Calculations on RuCl4* → RuCl3* + Cl* on Ru(0001) with 5.9 × 10¹⁴ Cl atoms/cm² present beforehand (surface cell area 1.02 nm²) with optB88-vdW//rev-vdW-DF2 (remark: the same calculation in rev-vdW-DF2 missed its lab check on clean surfaces' barriers; the barrier may be too high, as the path starts above the reactants' lowest state; only an estimate, as no saddle converged) yield a transition-state energy relative to that on the clean surface, both referenced to the gas phase of 3.37 eV.

Calculations on the reaction Rh(cod)(Cp)* → Rh(Cp)* + cod* on Rh(211) precovered with 11.2 H per nm² (1.78 nm² cell, cod: 1,5-cyclooctadiene) with RPBE//rev-vdW-DF2 (remark: DFT didn't follow the whole path; the clean surface's value is doubtful) yield a transition-state energy relative to that on the clean surface, both referenced to the gas phase of 2.22 eV.

With RPBE//rev-vdW-DF2, we obtain for the surface reaction Ir(hfac)(CO)2* -> Ir(hfac)(CO)* + CO* over the (111) facet of Ir precovered with 7.4 Si per nm² (1.61 nm² cell, hfac: hexafluoroacetylacetonate) (remark: the barrier may be too high, as the path starts above the reactants' lowest state; it binds differently on the clean surface) a transition-state energy relative to that on the clean surface, both referenced to the gas phase of 0.09 eV.